DFT results

Crystal	Symmetry	System	Theory	Remark	Result	measured
cesium hexafluorozirconate (Cs2ZrF6)	P-3m1, #164	-	HSE	-	calculated smallest direct gap 9.154 eV	-
Sr2RuGa	R3m	-1.5% biaxial strain in the (0001) plane	HSE	-	lowest Γ-point phonon frequency excluding acoustic modes (imaginary reported as negative) 70.85 cm-1	-
Au2GeS3	Cc, #9	-	HLE16	-	effective mass of electrons 0.20 mₑ	-
MgLu2HfO6	R-3, #148	-	r²SCAN	-	lowest Γ-point phonon frequency excluding acoustic modes (imaginary reported as negative) 110.8 cm-1; Tr(κL)/3 at room temperature 7.274 W/mK; phonon thermal conductivity κph in the plane normal to c at room temperature 9.113 W/mK; c-axis phonon thermal conductivity κph at room temperature 3.597 W/mK; mean phonon thermal conductivity κph at room temperature, excluding phonon-isotope scattering 7.282 W/mK	-
KLiGeF6	P312	-	PBEsol+D3(BJ)	-	effective mass of electrons 0.82 mₑ	-
Mo3Au2	I4/mmm, #139	-	PBEsol+DMFT	-	maximum long-time d-shell magnetic moment in the paramagnetic phase 0.128 Bohr magnetons; largest instantaneous d-shell magnetic moment 1.785 Bohr magnetons; effective mass enhancement 1.117	-
La3YAs4	Cmmm	on the lattice of La3YSb4	GGA-PBEsol	without LO-TO splitting	highest Γ-point phonon frequency 149 cm-1	-
CsK2Ag3Sb2	R-3m, #166	-	HSE	-	calculated smallest direct gap 1.710 eV	-
Sr2PtH4	I4/mmm, #139	+1% biaxial strain in the (001) plane	LDA+SOC	-	strain energy per atom 0.892 meV/atom; average in-plane normal stress (+ tensile, − compressive) 1.047 GPa	-
HfSn2GeO8	Imm2, #44	-	HSE	-	calculated smallest direct gap 3.554 eV	-
LiAgS	Cmme, #67	-	HSE	-	average volume per atom 19.4 A^3/atom	-
cesium calcium iodide (CsCaI3)	Cmcm, #63	-	GGA-PBEsol	-	static dielectric constant κ 6.9	-
cesium hydrogen sulfide (CsHS)	P2_1/m, #11	-	MACE-MPA-0 (machine-learned potential)	-	enthalpy of formation -0.85 eV atom⁻¹	CsHS (Pm-3m): formation enthalpy -263 kJ/mol (298 K)
famatinite (Cu3SbS4)	-	+2% uniaxial strain along [100]	AM05	-	lowest Γ-point phonon frequency excluding acoustic modes (imaginary reported as negative) 71.06 cm-1	-
h-BN	P63/mmc	+0.5% uniaxial strain along [11-20]	LDA	-	strain energy per atom 0.570 meV/atom; axial stress under uniaxial loading (tensile positive) 4.274 GPa	-
MgCdO2	Pmmn	-	SCAN	-	enthalpy of formation -2.09 eV atom⁻¹	-